When Nb2Ta3Al (R-3m) is calculated with DFT-PBEsol, the volume is 17.8 Å3/atom. We ran WC on the RuNi2Cu2(11-20) surface (R-3m) (7.7 Å film) (remark: doubtful: it includes the strain energy of another functional's geometry) and found that its surface energy σ is 2.68 J m-2. We ran r2SCAN+D3(BJ) on a two-dimensional structure of NbMoSe2Te2 (Cm) (1 layer) and found that its average nearest-neighbor distance is 2.612 Å, its thickness d from the bottommost to the topmost atom is 3.526 Å, its cell length a is 3.514 Å and its b-axis lattice constant is 6.073 Å. We ran MACE-MPA-0 (machine-learned potential) on Au-site Ag (Ag_Au) in CrMn2AuN (P2) (1 in 6) (remark: doubtful) and found that its substitutional energy is 0.51 eV. We ran DFT (LDA) on the (110) surface of Ti2NbIn (Fm-3m) (9.2 Å film) and found that its density of states N(E) averaged over approximately EF ± 0.2 eV is 1.258 states/eV per atom. When a neutral missing As atom (V_As) in GaAsS3Se (P1) (36-atom cell, from the pure elements) is calculated with DFT-PBEsol, the defect formation enthalpy ΔHf is 1.60 eV. When the (110) surface of Ta4NbMo5 (P4/mmm) (9.0 Å film) is calculated with vdW-DF2, the WF is 4.27 eV. When TiTa (P4/nmm) is calculated with r2SCAN+SOC, the calculated E_gap is 0.00 eV. We ran DFT-r2SCAN on the WB2(11-20) surface (R-3m) (9.0 Å film) and found that its WF is 4.97 eV. We ran DFT-HSE06 on a film, in (10-11) orientation, of MgAg3Ga3 (about 13 Å thick (on the ordered crystal's own axes), with Li for the outermost Ag) and found that its density of states N(E) averaged over approximately EF ± 0.2 eV is 0.242 states/eV per atom. We ran DFT-PBEsol on Tl2PtCl4Br2 (I4/mmm) and found that its volume is 26.6 Å3/atom. When a neutral Cu interstitial (Cu_i) in VSn3S6Se2 (Cm) (24-atom cell) is calculated with DFT-r2SCAN, the greatest distance moved by any host atom is 0.227 Å. We ran HSE06+D3(BJ) on a neutral F interstitial (F_i) in ZrP2O6F2 (P-3) (33-atom cell) (remark: doubtful) and found that its calculated maximum bandgap in the neighbourhood of the Fermi energy is 5.837 eV and its total spin moment ms of the cell is 1 μ_B. When the SrS3(100) surface (Aea2) (16.9 Å film) is calculated with rSCAN (remark: doubtful: it includes the strain energy of another functional's geometry), the surface energy σ is 0.33 J m-2. We ran r2SCAN+D4 on a neutral missing Cd atom (V_Cd) (site 1 of 2) in MgCd3Te4 (I-42m) (40-atom cell, from the pure elements) (remark: doubtful) and found that its defect formation enthalpy ΔHf is 3.16 eV. We ran MACE-MPA-0 (machine-learned potential) on Al-site Ti (Ti_Al) (site 2 of 2) in D022 VAl3 (I4/mmm) (1 in 27) and found that its substitutional energy is 0.30 eV.